Computed values

- CuAu-ordered InGaP2 [P-4m2]: HSE06+SOC Seebeck coefficient along a at zero doping and T = 900 K -509 μV K⁻¹, thermopower S (undoped, c direction, 900 K) -460 μV K⁻¹